First-principles data

CCSD(T) embedded in RPA+ predicts that Co hopping between interstitial positions in zinc-blende boron nitride (net charge 0, unpaired electrons: 1) (remark: this method missed its lab check) has a migration barrier (in all three dimensions) of 0.79 eV.